Computed values

CdPtF6 (R-3), Sn substituting for Pt, 1 in 4
functional: MACE-MPA-0 (machine-learned potential)
substitution energy E_sub: -5.75 eV

Ga2AlN3 (P63mc), Pb substituting for Ga (site 1 of 2), 1 in 12
functional: PW91
remark: doubtful: it includes the strain energy of another functional's geometry
substitution energy E_sub: 4.05 eV

lithium lanthanum titanium oxide (LiLaTi2O6) (#25), Nb on the Ti site, 1/8 substitution
functional: DFT (PBEsol)
substitution energy E_sub: 1.44 eV

β-HgS (F-43m), Li substituting for Hg, 1 in 16
functional: r2SCAN meta-GGA
remark: doubtful
substitution energy E_sub: -1.39 eV